Calculated properties

monoclinic hafnia (No. 14), pair made of a lanthanum substitutional on hafnium and a zirconium substitutional on hafnium (La_Hf–Zr_Hf), charge +2, spin 3/2, about C1 symmetry, nucleus: O with 1 Zr at 2.05 Å, 1 Hf at 2.22 Å, 1 O at 2.31 Å and 1 La at 2.36 Å, 5.96 Å from the atom with the most spin | hybrid DFT (HSE06) | ¹⁷O principal hyperfine coupling constant (smallest in magnitude): 5.92 MHz | ¹⁷O HFC principal value A_ii (second largest in magnitude): 6.08 MHz | largest-magnitude principal value of the ¹⁷O hyperfine tensor: -75.2 MHz | A_iso^core(¹⁷O): 23.2 MHz
sapphire (aluminum oxide), pair made of an yttrium substitutional on aluminum and a zinc substitutional on aluminum (Y_Al–Zn_Al), charge +2, spin 3/2, about C1 symmetry, nucleus: O with 3 Al at 1.91 to 2.13 Å, with the most spin | hybrid DFT (HSE06) (remark: the ground state is unsure) | ¹⁷O principal hyperfine coupling constant (smallest in magnitude): 21.1 MHz | ¹⁷O HFC principal value A_ii (second largest in magnitude): 21.5 MHz | largest-magnitude principal value of the ¹⁷O hyperfine tensor: -92.8 MHz | A_iso^core(¹⁷O): 32.3 MHz